First-principles data

Mo4B (space group Pmmn) by r2SCAN => density 9.70 g/cm³, signed distance to the hull of all other phases (positive above) 7 meV per atom, cohesive energy Ec 5.95 eV per atom, N(EF) 0.48 per eV per atom